We ran r²SCAN+U on cesium manganate(VI) (Cs2MnO4) (space group Pnma) and found that its theoretical energy gap is 0.43 eV.
When CdAg2GeTe3Se (space group P1) is calculated with r²SCAN+rVV10, the Wulff area ratio A_{hkl}/A_total for the dominant form is 27 % and the flatness of the Wulff polyhedron is 1.018.